| Compound | Symmetry | Case | Method | Remark | Result |
|---|---|---|---|---|---|
| TaPd3 | Pmmn | - | optB88-vdW | - | near-Fermi-level density of states (DOS, window half-width ≈ 0.2 eV) 0.520 states/eV per atom |
| NiBiTe(11-20) slab | P3m1 | 8.0 Å film | hybrid DFT (HSE06) | doubtful | near-Fermi-level density of states (DOS, window half-width ≈ 0.2 eV) 0.244 states/eV per atom |
| Fe4Ni3 | R3m | - | DFT-LDA | - | near-Fermi-level density of states (DOS, window half-width ≈ 0.2 eV) 1.076 states/eV per atom; spin polarization P close to the Fermi level -50.09 %; largest atomic spin magnetic moment 2.522 μB |
| PtPd3Ni4(100) slab | I4/mmm | 9.4 Å film | AM05 | - | near-Fermi-level density of states (DOS, window half-width ≈ 0.2 eV) 1.736 states/eV per atom; spin polarization P close to the Fermi level -69.37 %; largest atomic spin magnetic moment 0.859 μB |
| AgCuZn2(11-20) slab | R-3m | 6.9 Å film | vdW-DF-C09 | doubtful | near-Fermi-level density of states (DOS, window half-width ≈ 0.2 eV) 0.401 states/eV per atom |
| NbPd | P4/mmm | - | SCAN+rVV10 | - | near-Fermi-level density of states (DOS, window half-width ≈ 0.2 eV) 0.765 states/eV per atom; mean carrier speed at the Fermi energy 5.339 10⁵ m/s |
| Sr3MgIn | Cmcm | - | DFT (PBEsol) | - | near-Fermi-level density of states (DOS, window half-width ≈ 0.2 eV) 0.691 states/eV per atom; modulus of rigidity (Hill average) 14.67 GPa; aggregate Young's modulus Y (VRH) 35.70 GPa; ν (Hill average) 0.217; longitudinal wave speed c_L in a polycrystal 3.344 km s⁻¹; polycrystalline transverse sound velocity 2.011 km s⁻¹ |
| TaW2Mo8(001) slab | C2/m | 5.9 Å film | optPBE-vdW | - | near-Fermi-level density of states (DOS, window half-width ≈ 0.2 eV) 1.068 states/eV per atom |
| NbMo5 | C2/m | (010) surface, 4.5 Å film | DFT (PBEsol) | - | near-Fermi-level density of states (DOS, window half-width ≈ 0.2 eV) 1.191 states/eV per atom |
| NbRuRhAl | - | (110) thin film, about 8 Å thick, with Cu for the outermost Al | DFT (r2SCAN) | - | near-Fermi-level density of states (DOS, window half-width ≈ 0.2 eV) 0.663 states/eV per atom |
| Mg2InN | R-3m | (11-20) surface, 4.8 Å film | DFT (r2SCAN) | - | near-Fermi-level density of states (DOS, window half-width ≈ 0.2 eV) 0.303 states/eV per atom |
| ZrNbRu2(110) slab | Fm-3m | 9.0 Å film | hybrid DFT (HSE06) | doubtful | near-Fermi-level density of states (DOS, window half-width ≈ 0.2 eV) 0.399 states/eV per atom |
| Ti4RuAg(110) slab | P4/mmm | 8.5 Å film | mBEEF | - | near-Fermi-level density of states (DOS, window half-width ≈ 0.2 eV) 0.993 states/eV per atom |
| Zr2FeSi2(100) slab | P4/mbm | 12.3 Å film | DFT (r2SCAN) | - | near-Fermi-level density of states (DOS, window half-width ≈ 0.2 eV) 0.597 states/eV per atom |
| TiTe4(110) slab | P4/mcc | 13.7 Å film | DFT (PBEsol) | - | near-Fermi-level density of states (DOS, window half-width ≈ 0.2 eV) 0.288 states/eV per atom |
| Ir3RhIn4(100) slab | I4/mmm | 6.9 Å film | DFT (r2SCAN) | - | near-Fermi-level density of states (DOS, window half-width ≈ 0.2 eV) 0.573 states/eV per atom |